Calculated properties

a PbI$_2$/HfS$_2$ heterobilayer was studied in HSE06 with a spin-orbit shift, where its computed bandgap of HfS$_2$ equals 2.007 eV and its computed bandgap of PbI$_2$ equals 2.450 eV.

LaFeGe3 (I4mm) was studied in r²SCAN+SOC, where its local orbital moment on La for spin quantisation along the c axis equals -0.011 Bohr magnetons, its local orbital moment on Fe for spin quantisation along the c axis equals 0.036 Bohr magnetons and its orbital moment of La for a-axis magnetisation equals -0.012 Bohr magnetons.

Within r²SCAN+rVV10 with HSE06 band edges, In (101)/LiAlO$_2$ (100) is found to have an electron injection barrier of 2.54 eV.

Within r²SCAN+SOC, FeRh$_5$Al$_4$ (P4/mmm) is found to have a local orbital moment on Fe for spin quantisation along the c axis of 0.050 Bohr magnetons and an orbital moment of Fe for a-axis magnetisation of 0.052 Bohr magnetons.

Within HSE06+SOC, hole carriers in BiAsTe$_3$ (P2$_1$/m) is found to have a thermoelectric power at 900 K and a carrier density of 1e+19 cm⁻³ of -6 uV/K.

Within r²SCAN+U, CsNi$_2$F$_6$ (Fd-3m) is found to have a zz component of the Cs electric-field-gradient tensor in its principal axis system of 0.00 ×10²¹ V/m², a zz component of the Ni electric-field-gradient tensor in its principal axis system of -0.27 ×10²¹ V/m², a (V$_{xx}$ − V$_{yy}$)/V$_{zz}$ at the Ni site of 0.00, a magnitude of the Ni quadrupole coupling constant of 1.05 MHz and a Ni NQR frequency ν$_{NQR}$ (highest line) of 0.526 MHz.

Within r²SCAN+U, KPbFeOF$_6$ (P2$_1$/m) is found to have an electron occupation of the 3p subshell per potassium atom of 6.0, a K 3p-band center vs. VBM (occupied states) of -10.54 eV, an electron occupation of the 6s subshell per lead atom of 1.9, a Pb 6s-band center vs. VBM (occupied states) of -4.35 eV, an electron occupation of the 6p subshell per lead atom of 0.6 and a Pb 6p-band center vs. VBM (occupied states) of -3.48 eV.

Within r²SCAN+SOC, KNaCoO3 (C2/c) is found to have an orbital moment per Co atom for M ∥ [0.83 0 1] of 0.025 Bohr magnetons.

Sc4MnZn (P-1) was studied in DFT-r2SCAN, where its unscreened plasma frequency equals 1.39 eV, its √⟨v_F²⟩ equals 1.29 ×10⁵ m/s, its ρ$_0$ × λ equals 35.9 ×10⁻¹⁶ Ω m², its ħω_p,min equals 1.13 eV, its maximum Drude plasma frequency equals 1.64 eV and its resistivity–mean free path product along the best axis equals 27.1 ×10⁻¹⁶ Ω m².

SnGeSe4 (P-42c) was studied in r²SCAN+rVV10, where its root-mean-square displacement of Sn along one axis at 0 K equals 0.041 angstrom, its root-mean-square displacement of Ge along one axis at 0 K equals 0.044 angstrom and its root-mean-square displacement of Se along one axis at 0 K equals 0.050 angstrom.

Within DFT-r2SCAN, Rh2PtInB (P4/mmm) is found to have a (V$_{xx}$ − V$_{yy}$)/V$_{zz}$ at the Rh site of 0.28, a zz component of the Pt electric-field-gradient tensor in its principal axis system of -18.8 ×10²¹ V/m² and a (V$_{xx}$ − V$_{yy}$)/V$_{zz}$ at the Pt site of 0.00.

Within DFT-r2SCAN, Sc4FeRh3 (I4/mmm) is found to have a density of states at the Fermi level of 0.30 per eV per atom.

I4$_1$md NbAs (001)/Pm-3m YPd$_3$ (110) was studied in r²SCAN+rVV10 (remark: the work of separation and contact potential missed their lab checks), where its work of separation per unit area equals 2.32 J/m² and its V$_{CPD}$ equals -0.01 eV.

Within DFT-r2SCAN, Sc2PtCu2 (Immm) is found to have a zz component of the Pt electric-field-gradient tensor in its principal axis system of 25.1 ×10²¹ V/m² and a (V$_{xx}$ − V$_{yy}$)/V$_{zz}$ at the Pt site of 0.82.

Mg2WIr5B2 (P4/mbm) was studied in DFT-r2SCAN, where its zz component of the B electric-field-gradient tensor in its principal axis system equals 0.18 ×10²¹ V/m², its (V$_{xx}$ − V$_{yy}$)/V$_{zz}$ at the B site equals 0.71 and its magnitude of the B quadrupole coupling constant equals 0.179 MHz.

Within r²SCAN with HSE06 band edges, a Cl$_{O}$ center in SrIn$_2$O$_4$ (strontium indium oxide) (Pnma) (4c site at fractional coordinates (0.48, 0.25, 0.28), growth optimized for forming this defect) (remark: further charges may be stable) is found to have a formation energy ΔE$_f$ with the Fermi level at the center of the bandgap of 0.99 eV.